DFT results

Compound; Space group; experimental value; Method; Remark; ΔHf [eV/atom]
Ca2ZnNi2; Immm, No. 71; -; PET-OMat-S (machine-learned potential); -; -0.25
Sn2S3; C2/m; Sn2S3 (orthorhombic, Pnma): formation enthalpy = -0.5464 eV/atom (298 K); SCAN; doubtful: it includes the strain energy of another functional's geometry; -0.38
Cu2ZnCl4; I-42m, No. 121; -; DFT-r2SCAN; -; -0.91
TiNb5Sb2; P-4m2, No. 115; -; r2SCAN+SOC; -; -0.37
Ta2Mo2CN; P-3m1, No. 164; -; PET-MAD-S 1.6 (machine-learned potential); -; -0.42
In2PbCl6; R3, No. 146; -; DFT (LDA); doubtful: it includes the strain energy of another functional's geometry; -1.20
HfSn2S5Se; P3m1, No. 156; -; HSE06+D3(BJ); -; -1.01
La5YO9; P31m, No. 157; -; r2SCAN+D3(BJ); -; -3.75
Au2CdSiSeS2Te; Cm; -; DFT (LDA); doubtful: it relaxed to a cell whose proportions differ from the given one's by over 8%; -0.24
SrIrGe2; R-3m, No. 166; -; DFT (LDA); -; -0.59
CaLaZnSbO6; Cm, No. 8; -; DFT-HSE06; -; -2.42
ordered In0.25Ga0.25Al0.5As0.5Sb0.5; P2, No. 3; -; MACE-MPA-0 (machine-learned potential); -; -0.24
HfAuMg2; F-43m, No. 216; -; DFT-PBEsol; -; -0.23
Y2IrNiB2N2; P-4m2, No. 115; -; DFT-PBEsol; -; -1.26
K3Ta2SbO9; P-3m1, No. 164; -; DFT-PBEsol; -; -2.37
Zn2PbSeS3; Cm, No. 8; -; SCAN+rVV10; -; -0.54
InPbCrF6; P3, No. 143; -; r2SCAN+rVV10; -; -2.65
Ge2BiInTe5; Cm, No. 8; -; vdW-DF2; -; -0.14
In2B4As3Bi3; P3m1, No. 156; -; PET-OMAD-S (machine-learned potential); -; 0.47
InScZnO4; R3m, No. 160; -; DFT-PBEsol; -; -2.25
HfRhCuSi2; I-4m2; -; DFT-r2SCAN; -; -0.70
Ta3Pb; P4/mmm, No. 123; -; WC; doubtful: it includes the strain energy of another functional's geometry; 0.20
LiScSe2; R-3m, No. 166; -; LAK; -; -1.74
ordered Ti2CoAl0.5Ga2.5; I4mm, No. 107; -; DFT-PBEsol; -; -0.47
Mg5S4Te; I-4m2; -; SCAN+rVV10; doubtful: it includes the strain energy of another functional's geometry; -1.52
ordered MgGeP1.5Sb0.5; C2, No. 5; -; SCAN; doubtful: it includes the strain energy of another functional's geometry; -0.29
Zr2Si3C5; Imm2, No. 44; -; DFT-r2SCAN; -; -0.23
Ca2HfZrSb2P2; P2/m; -; DFT-HSE06; -; -1.05
SrZrRh2; P4/mmm, No. 123; -; DFT-PBEsol; -; -0.53
HfSnGe2O8; Cmm2; -; mBEEF; doubtful: it includes the strain energy of another functional's geometry; -2.28
Cs3VO4; Imm2; -; DFT-PBEsol; -; -2.14
TiIrCdAl; F-43m, No. 216; -; DFT-r2SCAN; -; -0.51